Calculated properties

Y2SiSe (R-3m) by DFT-PBEsol -> lowest optical phonon frequency at Γ (imaginary shown as negative) 135.5 cm^-1, phonon contribution to the basal-plane electrical resistivity at room temperature 27.52 μΩ-cm, c-axis resistivity due to electron-phonon scattering at room temperature 40.35 μΩ-cm, total EPC strength λ 0.159, mean free path l_e of conduction electrons at room temperature 13.98 nm